Computed values

* PtRu2GaAl2 intermetallic (Cmmm, No. 65), (100) slab, 8.5 Å slab: DFT-LDA DOS at the Fermi level 0.554 states/eV per atom
* fluorite MgF2 (Fm-3m): DFT (PBE) unit-cell parameter a 5.004 angstrom, ρ 3.303 g/cc, avg. NN distance rNN 2.167 angstrom, average distance between Mg and its 8 nearest neighbours 2.167 angstrom; vs measured: MgF2 (sellaite, P42/mnm): density 3.1 g/cm³
* Sr2BN2Br (R-3m, No. 166), v_N^×, 24-atom host supercell: r2SCAN meta-GGA theoretical max. energy gap near EF 3.099 eV, theoretical E_gap (HOMO-LUMO) 0.000 eV
* Si2CGe (Cm, No. 8): DFT (PBE) volume 15 Å3/atom